Formula, Space group, Case, Method, Remark, Result, measured
RuCo3Si4, "R3, no. 146", -, GGA-PBE, doubtful, density of states N(E) averaged over approximately EF ± 0.4 eV 0.514 states/eV per atom; spin polarization ratio near the Fermi energy -23.15 %, -
CoNiSnSi (110), "P4mm, no. 99", film thickness 9.1 Å, PET-OMat-S (machine-learned potential), -, E_surf 0.8 J/m², -
CsPbBr3 (100), "I4/mcm, no. 140", film thickness 16.6 Å, GGA-PBE, -, conduction band minimum below the vacuum level 3.6 eV, -
ordered YSc0.5In0.5GaN3, "Cm, no. 8", -, GGA-PBEsol, -, formation energy from the elements -0.9 eV per atom, -
SnPtSe4, "P2/m, no. 10", -, DFT-LDA, doubtful, density of states N(E) averaged over approximately EF ± 0.2 eV 0.105 states/eV per atom, -
příbramite (CuSbSe2), -, "(010) slab, film thickness 10.1 Å", r2SCAN meta-GGA, doubtful: it includes the strain energy of another functional's geometry, E_surf 0.3 J/m², -
B1 NbC, -, "C-site N, N doping level: 12.5%", r2SCAN meta-GGA, -, density of states N(E) averaged over approximately EF ± 0.4 eV 0.313 states/eV per atom, -
CuInS2, "Ama2, no. 40", -, SevenNet-0+D3(BJ) (machine-learned potential), -, K0 66 GPa, "CuInS2 (chalcopyrite, I-42d): bulk modulus = 71.1 GPa"